Simulation summary

DFT-HSE06 gives low-density amorphous InGaZnO4 (mass density 5.53 g/cm³) containing an H_i defect (168-atom cell, configuration 5) (remark: a learned potential made the glass; the activation energy is too high, to judge by measurements) an E_m (long-range, from the deepest site), q = +1 of 1.53 eV.